First-principles data

## gaseous Zr(NCO)4, name: tetrakis(isocyanato)zirconium
ωB97M-V//ωB97X-D3(BJ) results
N 2p component of the MO emptied upon vertical ionization: 63 %
O 2p component of the MO emptied upon vertical ionization: 33 %
root-mean-square orbital radius r_rms of the electron removed by vertical ionization: 2.9 Å

## gaseous HfF4(NMe3), name: tetrafluoro(trimethylamine)hafnium
ωB97M-V//ωB97X-D3(BJ) results
N 2p component of the MO emptied upon vertical ionization: 55 %
H 1s component of the MO emptied upon vertical ionization: 20 %
C 2p component of the MO emptied upon vertical ionization: 10 %
F 2p component of the MO emptied upon vertical ionization: 6 %
root-mean-square orbital radius r_rms of the electron removed by vertical ionization: 1.8 Å

## gaseous ZnEt(NH2), name: amido(ethyl)zinc
ωB97M-V//ωB97X-D3(BJ) results
N 2p component of the MO emptied upon vertical ionization: 92 %
root-mean-square orbital radius r_rms of the electron removed by vertical ionization: 1.3 Å

## gaseous SbH2(NEtMe), name: (ethylmethylamido)dihydridoantimony
ωB97M-V//ωB97X-D3(BJ) results
N 2p component of the MO emptied upon vertical ionization: 70 %
H 1s component of the MO emptied upon vertical ionization: 17 %
C 2p component of the MO emptied upon vertical ionization: 8 %
root-mean-square orbital radius r_rms of the electron removed by vertical ionization: 1.6 Å